Benchmark for FeBr3 (R-3)

Density
- experiment: 4.5 g/cm³ (hexagonal)
- calculated, r2SCAN+U+rVV10: 4.47 g/cm³
- calculated, r2SCAN+rVV10: 4.529 g/cm³
- calculated, rVV10: 4.535 g/cm³
- calculated, r2SCAN+U: 4.18 g/cm³
- calculated, rev-vdW-DF2: 4.547 g/cm³
- calculated, PBE: 3.78 g/cm³

Formation energy
- experiment: -268.2 kJ/mol, or -0.6949 eV/atom (formation enthalpy, 298 K)
- calculated, r2SCAN+U: -0.662 eV/atom
- calculated, r2SCAN+rVV10: -0.679 eV/atom
- calculated, PBE: -0.449 eV/atom
- calculated, r2SCAN+U+rVV10: -0.658 eV/atom